Simulation summary

A15 AlMo₃, -2% uniaxial strain along [111] by SG4 => volume 14.8 A^3/atom
FeN₃O₃Br in P6₃mc, at 3 GPa by LDA => volume 14.0 A^3/atom
černýite (SnCdCu₂S₄), -1% uniaxial strain along [110] by SOGGA => volume 20.4 A^3/atom
Al2Si2O7 in P21/c by PBEsol => minimum optical phonon frequency ω_min at the Γ point (imaginary modes negative) 128.9 cm^-1
TiHf₂SSe₅ in P3m1 by HSE06+D3 => volume 24.0 A^3/atom
PtHfS₄ in P3̄m1, on the lattice of TiPtS4 by PBEsol => computed electronic band gap 0.39 eV
Ge₄SSeTe₂ in P4̄m2 by LDA => volume 23.7 A^3/atom
La2YBiSb in Pmc21 by PET-MAD-S 1.6 (machine-learned potential) => minimum optical phonon frequency ω_min at the Γ point (imaginary modes negative) 57.34 cm^-1
NiInSn in P4mm, at 4 GPa by PBEsol => volume 18.0 A^3/atom
Mg3Pt3Ga2 in Immm by PBEsol => electronic density of states near the Fermi level (within about 0.2 eV) 0.281 states/eV per atom
Cd₄SSe₂Te in I4̄2m by SCAN+rVV10 => mh* (harmonic average over directions) 0.237 m_e
GaAg₂Ca₃ in P4/mmm by PET-MAD-S 1.6 (machine-learned potential) => bulk modulus B0 42 GPa